Computed values

Task: estimate the r2SCAN+rVV10//rev-vdW-DF2 result for adsorbed cyclic CH$_2$CH$_2$CH$_2$CH$_2$CH on the CoSi$_2$(110) surface exposing both Co and Si (remark: the same calculation in rev-vdW-DF2 missed its lab check).
Answer: formation energy relative to CH$_4$(g) and H$_2$(g) 3.70 eV

Q: What does r2SCAN+rVV10//rev-vdW-DF2 give for Ni(cyclo[C(CHCH3)CHCHCHCH]) adsorbed on Ni/Si-terminated NiSi(111) (remark: the same calculation in rev-vdW-DF2 missed its lab check)?
A: The formation energy referenced to solid Ni and gas-phase CH$_4$ and H$_2$ is 5.59 eV.

Task: estimate the r²SCAN result for the N_O defect in a-In-Ga-O (In/Ga = 1/2) (replacing O that was bonded to Ga at 1.88, 1.94, 2.03 and 2.07 Å, Fermi energy at the conduction band edge, with respect to ½N$_2$ and ½O$_2$) (remark: a learned potential made the glass; not checked against measurements, and a related check on crystals missed; a single hole may be bound too weakly; one site in one model).
Answer: defect formation energy, q = 0 5.14 eV

Q: What does r²SCAN give for N on O's site in amorphous Ga-Zn oxide (Ga:Zn = 2:1) (at an O site originally bonded to Ga at 1.86 Å, Ga at 1.92 Å, Ga at 2.02 Å, Fermi level at the conduction band minimum, against ½N2 and ½O2) (remark: a learned potential made the glass; not checked against measurements, and a related check on crystals missed; one site in one model; includes a lasting rearrangement of the glass)?
A: The defect formation energy, q = +1 is 5.97 eV.

Q: What does HSE06 (relaxed in HSE06) give for amorphous indium gallium oxide (In:Ga = 3:1 in atomic ratio) with interstitial oxygen (at a site where it rests at charge 0 as a peroxide ion, with O bonded to In at 2.11 Å, In at 2.13 Å, and O bonded to In at 2.12 Å, Ga at 2.14 Å, Fermi level at the conduction band minimum, against ½O2) (remark: a learned potential made the glass; not checked against measurements, and a related check on crystals missed; one site in one model; includes a lasting rearrangement of the glass)?
A: The defect formation energy, q = 0 is 1.09 eV.

Task: estimate the RPBE//rev-vdW-DF2 result for CH2CHC adsorbed on N/Ti-terminated TiN(100) (remark: the same calculation in rev-vdW-DF2 missed its lab check).
Answer: formation energy relative to CH$_4$(g) and H$_2$(g) 5.47 eV

Q: What does rev-vdW-DF2 give for P2 adsorbed on the Si-terminated (112) surface of tetragonal MoSi$_2$ (remark: this method missed its lab check; the surface itself rearranges)?
A: The formation energy relative to PH$_3$(g) and H$_2$(g) is -2.03 eV.

Q: What does rev-vdW-DF2 give for adsorbed cyclic CCCH$_2$CCCHCHCH on the IrAl(110) surface exposing both Al and Ir (remark: this method missed its lab check)?
A: The formation energy relative to CH$_4$(g) and H$_2$(g) is 9.67 eV.

Task: estimate the HSE06 (relaxed in HSE06) result for one extra H2O molecule (intact or dissociated into two OH groups) in amorphous In-Ga-Zn-O (In:Ga:Zn = 3:1:2) (at a site beside a void where it rests at charge 0 as two hydroxyls, with O bonded to In at 2.19 Å, In at 2.21 Å, In at 2.27 Å, and O bonded to Zn at 2.03 Å, In at 2.10 Å, Fermi level at the conduction band minimum, against water vapour) (remark: a learned potential made the glass; not checked against measurements, and a related check on crystals missed; without dispersion; one site in one model; includes a lasting rearrangement of the glass).
Answer: defect formation energy, q = 0 -1.17 eV

Task: estimate the HISS result for O interstitial in 10:1:1 (In:Ga:Zn) amorphous In-Ga-Zn oxide (peroxide dumbbell when relaxed at charge 0, O–Zn 2.10 Å and O–In 2.28 Å at one end, O–In 2.18/2.19/2.37 Å at the other, ε$_F$ at CBM, vs. ½O$_2$) (remark: a learned potential made the glass; not checked against measurements, and a related check on crystals missed; a single hole may be bound too weakly; one site in one model; includes a lasting rearrangement of the glass).
Answer: defect formation energy, q = -1 0.58 eV

Q: What does rev-vdW-DF2 give for the Ir adatom on O/Ir(211) at a precoverage of 11.0 O per nm² (slab area 1.09 × 10⁻¹⁴ cm² per cell) (remark: this method missed its lab check on clean surfaces; the layer rearranges into a higher form than its reference, and a lower one may exist; an adsorbed state may be short-lived; the search may have missed a lower arrangement of the layer)?
A: The formation energy relative to Ir(s) is 1.26 eV and the adsorption energy relative to that on the clean surface (positive = destabilized) is 0.74 eV.

Task: estimate the r²SCAN result for F on O's site in amorphous InGaZnO4 (cooled at 270 K/ps) (at an O site originally bonded to Ga at 1.84 Å, Zn at 2.05 Å, In at 2.14 Å, Zn at 2.18 Å, Fermi level at the conduction band minimum, against ½F2 and ½O2) (remark: a learned potential made the glass; not checked against measurements; one site in one model).
Answer: defect formation energy, q = +1 -0.61 eV